selenium monosulfide (SeS) (P4/mmm, no. 123) by r2SCAN+rVV10 (remark: doubtful: it includes the strain energy of another functional's geometry) -> energy of mixing from S and Se in the Cmmm structure 6.658 meV/atom
rammelsbergite (NiAs2) (Pnnm), (100) surface, 7.0 Å film by MACE-MPA-0 (machine-learned potential) -> surface energy 1.16 J/m2
ordered GaTe$_{0.5}$Se$_{0.5}$ (R3m, no. 160), two-dimensional structure, thickness of 3 layers by PBE -> electron effective mass 0.14 m_e
tetradymite-type Sb$_{2}$SeTe$_{2}$, two-dimensional structure, thickness of 2 layers by HSE06 -> electron affinity 4.31 eV
ordered W$_{0.5}$Mo$_{0.5}$ (Imma, no. 74), (010) surface plane, 6.7 Å thin film by PBEsol -> surface energy 3.44 J/m2
NbVO$_{5}$ (Cm, no. 8), (010) surface plane, 7.4 Å thin film by PBEsol -> ionization potential 7.00 eV
Al3N2As (Imm2), neutral As-on-Al antisite (4-fold site), 30-atom cell, from the pure elements by PBE+D3(BJ) (remark: doubtful: it includes the strain energy of another functional's geometry) -> formation energy 2.41 eV
ordered Ga$_{0.5}$Al$_{0.5}$N (Pmc2$_{1}$, no. 26) by PBE -> lattice constant a 3.173 Å, lattice constant b 5.487 Å, lattice constant c 5.142 Å
TiCo$_{2}$Mn (Fm$\bar{3}$m, no. 225), (110) surface plane, 6.0 Å thin film by LDA -> work function 4.79 eV
BaCu$_{2}$As$_{2}$ (I4/mmm, no. 139), Pd-for-Cu substitution, 1 of 10 replaced by PBEsol -> substitution energy -0.57 eV
ordered Zn$_{0.25}$Cd$_{0.75}$Se (P$\bar{4}$3m, no. 215), neutral Se vacancy, 32-atom supercell, referenced to the pure elements by r2SCAN+rVV10+SOC (remark: doubtful: it includes the strain energy of another functional's geometry) -> formation energy 2.99 eV
InGaAsSb (R3m, no. 160), (11$\bar{2}$0) surface plane, 4.4 Å thin film by RPBE (remark: doubtful: it includes the strain energy of another functional's geometry) -> surface energy 0.16 J/m2
CsRbTl$_{2}$Bi$_{4}$O$_{8}$ (C2, no. 5) by PBE (remark: doubtful) -> lattice constant b 10.43 Å
Ru$_{2}$IrNiSi$_{8}$ (P2/m, no. 10) by PBEsol -> volume 14.5 Å³/atom
calcium fluoride (CaF$_{2}$) (Fm$\bar{3}$m, no. 225), (111) surface plane, 6.3 Å thin film by PBE -> surface energy 0.37 J/m2 [experiment: surface energy = 0.45 J/m² ((111) face, 298 K)]
WMo2S3Se3 (Cm), Br substituting for Se (next to 3 Mo), 1 in 9 by PBE+D3(BJ) -> lattice constant a 12.53 Å, lattice constant b 3.214 Å, lattice constant c 9.664 Å, mean distance from the doped site to its 3 nearest neighbours 2.605 Å, change in volume per atom 0.027 %
AuCuAl$_{2}$ (P2$_{1}$/m, no. 11), (001) surface plane, 12.6 Å thin film by LDA -> work function 4.52 eV
ordered InTe$_{0.5}$Se$_{0.5}$ (P6$_{3}$mc, no. 186), Sn-for-In substitution (next to 1 In and 3 Se), 1 of 16 replaced by HSEsol -> calculated gap between filled and empty levels 0.000 eV
Sn$_{4}$Ge$_{3}$ (C2/m, no. 12), (001) surface plane, 6.2 Å thin film by PBE -> work function 4.06 eV
LiAg$_{3}$Cl$_{4}$ (C2/m, no. 12) by PBE -> shortest distance between two atoms 2.660 Å
ordered Ge$_{0.2}$Si$_{0.8}$ (Cm, no. 8), neutral Si vacancy (site 4 of 8), supercell of 30 atoms, under germanium-rich conditions by PBEsol (remark: doubtful) -> formation energy 2.72 eV
CdHgTe2 (P3m1), (11-20) surface, 11.7 Å film by HSE06 -> electron affinity 4.14 eV
ordered Sn$_{0.2}$Ge$_{0.8}$ (Cm, no. 8), P-for-Sn substitution (site 1 of 2), 1 of 6 replaced by vdW-DF-cx (remark: doubtful: it includes the strain energy of another functional's geometry) -> substitution energy 0.26 eV
ordered ZnS$_{0.8}$Se$_{0.2}$ (I$\bar{4}$, no. 82), Al-for-Zn substitution (next to 4 S), 1 of 15 replaced by vdW-DF-cx (remark: doubtful: it includes the strain energy of another functional's geometry) -> substitution energy 1.13 eV